Crystal	Space group	Case	Functional	Remark	Net spin moment of the cell [μB]	Largest spin moment on one atom [μB]
ilmenite-type SnCaO3	-	Mo-for-Ca substitution, substitution level 1/8	r²SCAN	doubtful: the moment doesn't fit the electron count, so bands are partly filled on this k-mesh	2.963	2.001
Mn2CoAl	F-43m	W substituting for Co, 12.5% W	BEEF-vdW	-	55.08	3.171
monoclinic Ga5N2PAs2	Cm	neutral As vacancy (site 2 of 2), supercell size: 30 atoms	BLYP	doubtful: the moment doesn't fit the electron count, so bands are partly filled on this k-mesh	0.755	0.225
tetragonal TlRbClBr	P4/mmm	neutral Rb self-interstitial, supercell size: 32 atoms	GGA-PBEsol	doubtful: the moment doesn't fit the electron count, so bands are partly filled on this k-mesh	0.750	0.070
monoclinic VZrSi2O7	C2	neutral Cu interstitial, supercell size: 33 atoms	r²SCAN	-	8	2.581
rhombohedral Ga7Te10	R32	Zr-for-Ga substitution (site 1 of 3), substitution level 1/14	LAK	-	1	0.529
triclinic Tl2CaBr4	P-1	neutral H interstitial, supercell size: 35 atoms	LDA	doubtful: the moment doesn't fit the electron count, so bands are partly filled on this k-mesh	0.634	0.159
monoclinic Ga2S3	Cc	Li-for-Ga substitution (site 1 of 2), substitution level 1/24	GGA-PBEsol	doubtful: the moment doesn't fit the electron count, so bands are partly filled on this k-mesh	0.910	0.320